Relaxed structures from a DFT study of the reaction SiH3Cl* → SiH2Cl* + H* on Si-terminated NiSi2(111) precovered with 9.5 Cl per nm²

They can include metastable forms and reference structures, such as a clean host or a free molecule. Learned potentials proposed many of the starting structures, and made any amorphous part.

A slab (Cl11Ni36Si72), relaxed in rev-vdW-DF2 with the first 54 atoms held:
119
Lattice="11.5344 0 0 -5.7672 9.9891 0 0 0 30" pbc="T T F"
Si 0 2.22 6
Si 3.845 2.22 6
Si 7.69 2.22 6
Si -1.922 5.55 6
Si 1.922 5.55 6
Si 5.767 5.55 6
Si -3.845 8.879 6
Si 0 8.879 6
Si 3.845 8.879 6
Ni 1.922 1.11 6.785
Ni 5.767 1.11 6.785
Ni 9.612 1.11 6.785
Ni 0 4.44 6.785
Ni 3.845 4.44 6.785
Ni 7.69 4.44 6.785
Ni -1.922 7.769 6.785
Ni 1.922 7.769 6.785
Ni 5.767 7.769 6.785
Si 0 0 7.57
Si 3.845 0 7.57
Si 7.69 0 7.57
Si -1.922 3.33 7.57
Si 1.922 3.33 7.57
Si 5.767 3.33 7.57
Si -3.845 6.659 7.57
Si 0 6.659 7.57
Si 3.845 6.659 7.57
Si 1.922 1.11 9.139
Si 5.767 1.11 9.139
Si 9.612 1.11 9.139
Si 0 4.44 9.139
Si 3.845 4.44 9.139
Si 7.69 4.44 9.139
Si -1.922 7.769 9.139
Si 1.922 7.769 9.139
Si 5.767 7.769 9.139
Ni 0 0 9.924
Ni 3.845 0 9.924
Ni 7.69 0 9.924
Ni -1.922 3.33 9.924
Ni 1.922 3.33 9.924
Ni 5.767 3.33 9.924
Ni -3.845 6.659 9.924
Ni 0 6.659 9.924
Ni 3.845 6.659 9.924
Si 0 2.22 10.709
Si 3.845 2.22 10.709
Si 7.69 2.22 10.709
Si -1.922 5.55 10.709
Si 1.922 5.55 10.709
Si 5.767 5.55 10.709
Si -3.845 8.879 10.709
Si 0 8.879 10.709
Si 3.845 8.879 10.709
Si 3.857 0.015 12.268
Si 1.961 3.316 12.304
Si 5.82 3.307 12.261
Si 9.629 3.296 12.299
Si 3.883 6.642 12.28
Si -3.825 6.654 12.271
Si 0.021 6.657 12.301
Si -5.745 9.967 12.281
Si 1.94 9.952 12.274
Ni 3.909 2.239 13.04
Ni 5.815 5.526 13.033
Ni 3.876 8.845 13.043
Ni -3.827 8.875 13.039
Ni -0.018 8.888 13.028
Ni 0.034 2.178 13.069
Ni 7.718 2.156 13.055
Ni -1.929 5.54 13.06
Ni 1.973 5.554 13.07
Si 0.022 4.428 13.723
Si 2.014 1.105 13.877
Si 9.65 1.063 13.901
Si 3.899 4.444 13.909
Si 7.694 4.361 13.891
Si 5.801 7.744 13.863
Si -1.917 7.764 13.88
Si 1.91 7.803 13.867
Si 5.788 1.097 13.99
Si 4.002 2.311 15.445
Si 5.818 5.476 15.409
Si -3.763 8.869 15.424
Si -0.101 8.914 15.424
Si 3.855 8.871 15.445
Si 7.761 2.041 15.455
Si 0.135 2.168 15.501
Si -1.942 5.47 15.472
Si 1.947 5.62 15.502
Ni 0.047 4.416 15.932
Ni 2.121 1.128 16.137
Ni 5.816 7.743 16.119
Ni 1.847 7.864 16.125
Ni 9.809 1.073 16.188
Ni 7.704 4.264 16.184
Ni 3.821 4.564 16.196
Ni -1.935 7.629 16.157
Ni 5.792 1.082 16.401
Si -1.8 3.341 16.883
Si 1.905 3.344 16.892
Si 7.589 6.473 16.913
Si 0.047 6.571 16.875
Si 3.783 6.853 16.971
Si -5.497 9.946 16.954
Si 3.836 0.633 17.63
Si 6.4 2.975 17.626
Si 1.358 9.587 17.612
Cl 8.994 0.502 18.241
Cl 4.724 4.193 18.262
Cl -2.163 8.524 18.265
Cl -1.57 3.471 18.93
Cl 1.661 3.487 18.935
Cl 0.038 6.269 18.915
Cl 3.719 7.066 19.045
Cl -5.33 9.893 19.031
Cl 3.83 1.286 19.606
Cl 6.982 2.691 19.608
Cl 0.801 9.25 19.589
